Simulation summary

According to HSE06 on r2SCAN geometries, an O atom (bonded to 3 In and 1 Zn; 2.85 Å from the defect) at interstitial H (charge -1; as H on metal; nearest metals Ga at 1.7 Å, In at 1.8 Å, Zn at 2.7 Å, In at 3.2 Å and In at 3.3 Å) in amorphous InGaZnO_x (In/Ga/Zn molar ratio 3/1/1) (remark: such values missed their lab check; a learned potential made the glass; usually not the lowest form at this charge) has a ¹⁷O quadrupole coupling constant (C_Q) of -1.54 MHz.
According to r2SCAN, an O atom (bonded to 2 In and 1 Zn at 1.92 to 2.11 Å) in amorphous InGaZnO_x (In/Ga/Zn molar ratio 1/3/2) (undefected host, quenched structure no. 5) (remark: such values missed their lab check; a learned potential made the glass) has a ¹⁷O quadrupole coupling constant (C_Q) of 5.34 MHz and a quadrupolar asymmetry parameter ηQ of 0.16.
According to LAK on r2SCAN geometries, an O atom (bonded to 2 In and 2 Zn; to 2 In and 1 Zn without the defect; 3.66 Å from the defect) at interstitial H (charge +1; as a hydroxyl; nearest metals Zn at 2.4 Å, In at 2.7 Å, In at 2.7 Å, In at 2.7 Å and Ga at 3.4 Å) in amorphous InGaZnO_x (In/Ga/Zn molar ratio 3/1/2) (remark: such values missed their lab check; a learned potential made the glass) has a ¹⁷O quadrupole coupling constant (C_Q) of -2.24 MHz.
At the HSE06 on r2SCAN geometries level, an O atom (of a hydroxyl; neighbours Ga at 1.83 Å (which has 4 O), Ga at 2.07 Å (5 O); H at 0.983 Å; 0.98 Å from the defect) at interstitial H (charge +1; as a hydroxyl; nearest metals Ga at 2.3 Å, Ga at 2.6 Å, Ga at 2.6 Å, Ga at 2.7 Å and Ga at 2.9 Å) in amorphous indium-gallium oxide (1:5 In:Ga) (remark: such values missed their lab check; a learned potential made the glass) shows a ¹⁷O quadrupole coupling constant (C_Q) of 7.37 MHz and a quadrupolar asymmetry parameter ηQ of 0.59.
According to HSE06 on r2SCAN geometries, an O atom (bonded to 2 In and 2 Zn; 3.53 Å from the defect) at interstitial H (charge +1; as a hydroxyl; nearest metals Zn at 2.5 Å, Zn at 2.6 Å, Zn at 2.6 Å, In at 2.7 Å and In at 3.2 Å) in low-density amorphous structure of InGaZnO4 at 5.24 grams per cubic centimetre (remark: such values missed their lab check; a learned potential made the glass; includes a lasting rearrangement of the glass) has a ¹⁷O quadrupole coupling constant (C_Q) of -1.61 MHz.
At the LAK on r2SCAN geometries level, an O atom (neighbours In at 2.10 Å (which has 5 O), In at 2.17 Å (5 O), In at 2.27 Å (5 O), In at 2.39 Å (6 O); 2.72 Å from the defect) at an O vacancy (charge 0; the missing O was bonded to 4 In; nearest metals In at 2.0 Å, In at 2.0 Å, In at 2.4 Å, In at 2.7 Å and In at 4.0 Å) in amorphous In2O3 (remark: such values missed their lab check; a learned potential made the glass; it may ionize in a larger cell) shows a ¹⁷O quadrupole coupling constant (C_Q) of 2.97 MHz and a quadrupolar asymmetry parameter ηQ of 0.43.
At the r2SCAN level, an O atom (of a hydroxyl; neighbours Ga at 1.92 Å (which has 5 O), In at 2.21 Å (4 O), In at 2.65 Å (7 O); H at 1.013 Å; 1.01 Å from the defect) at interstitial H (charge -1; as a hydroxyl; nearest metals Ga at 2.3 Å, In at 2.5 Å, In at 2.7 Å, In at 2.7 Å and In at 2.9 Å) in amorphous indium-gallium oxide (1:1 In:Ga) (remark: such values missed their lab check; a learned potential made the glass; metals trap two of the electrons, and in HSE06 such forms are almost never as stable as charge +1; the sign means little, as η is near 1) shows a ¹⁷O quadrupole coupling constant (C_Q) of 3.44 MHz and a quadrupolar asymmetry parameter ηQ of 0.92.
At the LAK on r2SCAN geometries level, an O atom (bonded to 1 In, 1 Ga and 1 Zn; to 1 In, 1 Ga and 2 Zn without the defect; 3.60 Å from the defect) at an O vacancy (charge +2; the missing O was bonded to 1 Ga and 3 Zn; nearest metals Zn at 2.2 Å, Ga at 2.5 Å, Zn at 2.6 Å, Zn at 2.7 Å and Zn at 3.4 Å) in amorphous In-Ga-Zn oxide (In:Ga:Zn = 1:3:6) (remark: such values missed their lab check; a learned potential made the glass) shows a ¹⁷O quadrupole coupling constant (C_Q) of 4.22 MHz.
At the r2SCAN with semicore states level, an O atom (bonded to 2 In and 2 Zn at 1.91 to 2.16 Å) in amorphous InGaZnO_x (In/Ga/Zn molar ratio 2/1/2) (undefected host, quenched structure no. 3) (remark: such values missed their lab check; a learned potential made the glass) shows a ¹⁷O quadrupole coupling constant (C_Q) of 2.60 MHz.
At the r2SCAN level, an O atom (bonded to 3 In; 2.97 Å from the defect) at interstitial H (charge +1; as a hydroxyl; nearest metals Zn at 2.5 Å, In at 2.6 Å, In at 2.9 Å, In at 3.1 Å and Ga at 3.2 Å) in amorphous InGaZnO_x (In/Ga/Zn molar ratio 4/2/3) (remark: such values missed their lab check; a learned potential made the glass) shows a ¹⁷O quadrupole coupling constant (C_Q) of 6.40 MHz and a quadrupolar asymmetry parameter ηQ of 0.71.
At the r2SCAN level, an O atom (bonded to 3 In and 1 Zn; 2.45 Å from the defect) at an O vacancy (charge +2; the missing O was bonded to 3 In and 1 Zn; nearest metals Zn at 2.3 Å, In at 2.3 Å, In at 2.4 Å, In at 2.7 Å and Zn at 3.1 Å) in amorphous In-Ga-Zn oxide (In:Ga:Zn = 10:1:1) (remark: such values missed their lab check; a learned potential made the glass) shows a ¹⁷O quadrupole coupling constant (C_Q) of -4.06 MHz and a quadrupolar asymmetry parameter ηQ of 0.62.
At the LAK on r2SCAN geometries level, an O atom (bonded to 1 In and 3 Zn; 2.71 Å from the defect) at interstitial H (charge -1; as H on metal; nearest metals Zn at 1.8 Å, In at 1.9 Å, Zn at 2.0 Å, Zn at 3.0 Å and In at 3.1 Å) in amorphous indium-zinc oxide (1:1 In:Zn) (remark: such values missed their lab check; a learned potential made the glass; it may ionize in a larger cell; usually not the lowest form at this charge) shows a ¹⁷O quadrupole coupling constant (C_Q) of 1.98 MHz.
At the r2SCAN level, an O atom (bonded to 1 In and 2 Zn at 1.84 to 2.05 Å) in amorphous InGaZnO_x (In/Ga/Zn molar ratio 1/1/4) (undefected host, quenched structure no. 3) (remark: such values missed their lab check; a learned potential made the glass; the sign means little, as η is near 1) shows a ¹⁷O quadrupole coupling constant (C_Q) of 3.56 MHz and a quadrupolar asymmetry parameter ηQ of 0.97.
According to HSE06 on r2SCAN geometries, an O atom (bonded to 3 Ga; 3.63 Å from the defect) at an O vacancy holding one H (charge +1; as H on metal; the missing O was bonded to 1 In, 2 Ga and 1 Zn; nearest metals Ga at 2.0 Å, Ga at 2.2 Å, Zn at 2.2 Å, In at 2.6 Å and Ga at 2.9 Å) in amorphous InGaZnO_x (In/Ga/Zn molar ratio 2/3/1) (remark: such values missed their lab check; a learned potential made the glass; includes a lasting rearrangement of the glass) has a ¹⁷O quadrupole coupling constant (C_Q) of 5.14 MHz.
At the LAK on r2SCAN geometries level, an O atom (bonded to 3 In; 3.24 Å from the defect) at an O vacancy holding two H (charge 0; as two H on metals; the missing O was bonded to 2 In and 2 Zn; nearest metals Zn at 2.0 Å, In at 2.1 Å, In at 2.2 Å, Zn at 2.5 Å and Zn at 3.4 Å) in amorphous InGaZnO_x (In/Ga/Zn molar ratio 2/1/1) (remark: such values missed their lab check; a learned potential made the glass) shows a ¹⁷O quadrupole coupling constant (C_Q) of 4.47 MHz.
At the r2SCAN level, an O atom (bonded to 3 In and 1 Ga at 1.94 to 2.29 Å) in amorphous InGaZnO_x (In/Ga/Zn molar ratio 2/2/1) (undefected host, quenched structure no. 3) (remark: such values missed their lab check; a learned potential made the glass; the sign means little, as η is near 1) shows a ¹⁷O quadrupole coupling constant (C_Q) of 1.85 MHz and a quadrupolar asymmetry parameter ηQ of 0.93.
At the HSE06 on r2SCAN geometries level, an O atom (bonded to 3 Ga; 2.89 Å from the defect) at interstitial H (charge -1; as H on metal; nearest metals Ga at 1.6 Å, Ga at 2.1 Å, Ga at 3.0 Å, Ga at 3.1 Å and Zn at 3.3 Å) in amorphous gallium-zinc oxide (5:1 Ga:Zn) (remark: such values missed their lab check; a learned potential made the glass; usually not the lowest form at this charge; includes a lasting rearrangement of the glass) shows a ¹⁷O quadrupole coupling constant (C_Q) of 5.25 MHz.
According to LAK on r2SCAN geometries, an O atom (bonded to 4 In; 2.78 Å from the defect) at an O vacancy (charge +2; the missing O was bonded to 2 In and 1 Ga; nearest metals In at 2.4 Å, In at 2.5 Å, Ga at 3.0 Å, In at 3.2 Å and Ga at 3.4 Å) in amorphous In-Ga oxide (In:Ga = 3:1) (remark: such values missed their lab check; a learned potential made the glass) has a ¹⁷O quadrupole coupling constant (C_Q) of -2.90 MHz.
At the r2SCAN with semicore states level, an O atom (bonded to 2 In and 1 Ga at 1.86 to 2.09 Å) in amorphous InGaZnO_x (In/Ga/Zn molar ratio 1/1/2) (undefected host, quenched structure no. 3) (remark: such values missed their lab check; a learned potential made the glass) shows a ¹⁷O quadrupole coupling constant (C_Q) of 5.33 MHz.
At the LAK on r2SCAN geometries level, an O atom (bonded to 3 Ga; 3.62 Å from the defect) (the higher in coupling of 2 such) at interstitial H (charge -1; as a hydroxyl; nearest metals Ga at 2.4 Å, Ga at 2.7 Å, Ga at 2.8 Å, Ga at 2.9 Å and Ga at 3.1 Å) in non-crystalline Ga2O3 (remark: such values missed their lab check; a learned potential made the glass; metals trap two of the electrons, and in HSE06 such forms are almost never as stable as charge +1) shows a ¹⁷O quadrupole coupling constant (C_Q) of 5.80 MHz.
According to r2SCAN, an O atom (bonded to 2 Ga and 2 Zn at 1.96 to 2.13 Å) in amorphous gallium-zinc oxide (2:1 Ga:Zn) (undefected host, quenched structure no. 2) (remark: such values missed their lab check; a learned potential made the glass) has a ¹⁷O quadrupole coupling constant (C_Q) of -2.93 MHz and a quadrupolar asymmetry parameter ηQ of 0.25.
At the r2SCAN level, an O atom (bonded to 1 Ga and 2 Zn; 3.88 Å from the defect) at an O vacancy holding two H (charge +2; as one H on metal and a hydroxyl; the missing O was bonded to 2 Ga and 1 Zn; nearest metals Ga at 1.7 Å, Ga at 2.1 Å, Zn at 2.2 Å, Zn at 3.3 Å and Zn at 3.5 Å) in amorphous Ga-Zn oxide (Ga:Zn = 1:1) (remark: such values missed their lab check; a learned potential made the glass; the sign means little, as η is near 1) shows a ¹⁷O quadrupole coupling constant (C_Q) of 4.00 MHz and a quadrupolar asymmetry parameter ηQ of 0.99.
According to r2SCAN, an O atom (bonded to 2 In, 1 Ga and 1 Zn at 1.86 to 2.44 Å) in amorphous InGaZnO_x (In/Ga/Zn molar ratio 3/2/1) (undefected host, quenched structure no. 2) (remark: such values missed their lab check; a learned potential made the glass) has a ¹⁷O quadrupole coupling constant (C_Q) of -3.73 MHz and a quadrupolar asymmetry parameter ηQ of 0.20.
At the r2SCAN with semicore states level, an O atom (bonded to 4 In at 2.13 to 2.25 Å) in amorphous InGaZnO_x (In/Ga/Zn molar ratio 2/1/3) (undefected host, quenched structure no. 1) (remark: such values missed their lab check; a learned potential made the glass) shows a ¹⁷O quadrupole coupling constant (C_Q) of -1.59 MHz.